Simulation summary

Formula & Case & Method & Remark & ²⁷Al nuclear quadrupole coupling constant (NQCC) [MHz] & Spin-up minus spin-down electron count in the atom's Voronoi cell [electrons] \\
\hline
AlN & Y–Ge defect pair ($\mathrm{Y_{Al}}$–$\mathrm{Ge_{Al}}$), charge 0, spin 1/2, about C1 symmetry, nucleus: Al with 4 N at 1.83 to 1.91 Å, 3.19 Å from the atom with the most spin & DD-PBE0 on HSE06 geometries & this charge is never the stable one & 3.34 & 0.009 \\